[PBE] (100) NbMo surface (space group Cmmm), 4.8-Å-thick slab: average DOS within approximately ±0.2 eV of the Fermi level = 1.493 states/eV per atom
[r2SCAN] manganous sulfide (MnS) (space group R-3m): largest local spin magnetic moment μ_spin = 4.304 μB; vs experiment: MnS (α, Fm-3m): ordered moment 5 μB (for Mn, 4.2 K)
[PBE] Ag3In (space group Cmmm), under +0.5% of biaxial strain in the (110) plane: average DOS within approximately ±0.4 eV of the Fermi level = 0.290 states/eV per atom
[LDA] (010) BeZnSTe surface (space group Cm), 9.7-Å-thick slab: VBM depth below vacuum = 5.8 eV
[PBE] YSc6InN8 (space group Cmmm), neutral point defect v_Sc (site 2 of 2), 32-atom simulation cell (remark: doubtful: the moment doesn't fit the electron count, so bands are partly filled on this k-mesh): net μ_spin per cell = 0.806 μB, largest local spin magnetic moment μ_spin = 0.112 μB
[PBE+D3] Sn2S3Se (space group Cm), sheet, 1-layer slab (remark: doubtful): VBM depth below vacuum = 6.2 eV
[r2SCAN] vanadium(IV) oxide (VO2), (100) film, with a thickness of about 11 Å: net spin moment = 0.3 Bohr magnetons per atom
[PBEsol] Zr2NbN3 (space group P-3m1), (10-10) surface, 11.0 Å film: work function φ = 3.8 eV
[PBE] Ga5AlN6 (space group Cm), neutral point defect Al_Ga (site 1 of 5), 24-atom simulation cell: average outward displacement of the defect's nearest neighbors = -0.050 Å, largest displacement magnitude among host-lattice atoms = 0.054 Å
[PBE] (101) CoNiSi4 surface (space group P4/mmm), 6.2-Å-thick slab: surface formation energy = 1.2 J/m2
[PBE+D3(BJ)] HfNbS4 (space group P-3m1), substitutional vanadium impurity at the niobium site, 1-in-4 replacement (remark: doubtful): substitutional energy = 0.7 eV
[PBE+rVV10L] (110) Heusler Ni2MgSn surface, 6.5-Å-thick slab: average DOS within approximately ±0.2 eV of the Fermi level = 0.597 states/eV per atom
[PBEsol] aluminum orthotantalate (AlTaO4) (space group C2/m), (001) slab, 12.3-Å-thick slab: conduction band minimum below the vacuum level = 3.1 eV
[PBE] (111) L12 TiCo3 surface, 8.2-Å-thick slab: net spin moment = 0.7 Bohr magnetons per atom
[HSEsol] osmium diantimonide (OsSb2), (100) film, t ≈ 9 Å, outermost Sb atoms replaced with As: calculated energy gap = 0.0 eV
[r2SCAN] YPtSn (space group F-43m): lattice parameter along the a axis = 6.618 Å, theoretical density = 9.226 g/cm³, average nearest-neighbor distance = 2.866 Å, mean bond length at the Sn site for 4-fold coordination = 2.866 Å